{"compound": "Zr8N3O2(110) surface", "space_group": "C2/m", "system": "t_film = 11.0 Å", "method": "r²SCAN", "specific surface energy [J/m²]": 1.90}
{"compound": "RhMoZr6(100) surface", "space_group": "I4/mmm", "system": "t_film = 11.6 Å", "method": "PBEsol", "specific surface energy [J/m²]": 1.75}
{"compound": "MgPb2SSe2", "space_group": "Imm2", "system": "(010) surface, 8.8 Å film", "method": "LDA", "remark": "doubtful: it includes the strain energy of another functional's geometry", "specific surface energy [J/m²]": 0.41}
{"compound": "PdCo5(10-10) surface", "space_group": "P-3m1", "system": "t_film = 13.1 Å", "method": "HSE06", "remark": "doubtful: it includes the strain energy of another functional's geometry", "specific surface energy [J/m²]": 1.42}
{"compound": "Mg2CdHgSe4", "space_group": "Cm", "system": "(010) surface, 6.4 Å film", "method": "PET-OMat-S (machine-learned potential)", "specific surface energy [J/m²]": 0.34}
{"compound": "Mg2ScPd", "space_group": "F-43m", "system": "(110) surface, 7.1 Å film", "method": "PBEsol", "specific surface energy [J/m²]": 1.05}
{"compound": "GaSb(001) surface", "space_group": "P42/mnm", "system": "t_film = 6.5 Å", "method": "SevenNet-0 (machine-learned potential)", "specific surface energy [J/m²]": 0.34}
{"compound": "AlNiMoTa(110) surface", "space_group": "F-43m", "system": "t_film = 6.5 Å", "method": "HISS", "remark": "doubtful: it includes the strain energy of another functional's geometry", "specific surface energy [J/m²]": 2.62}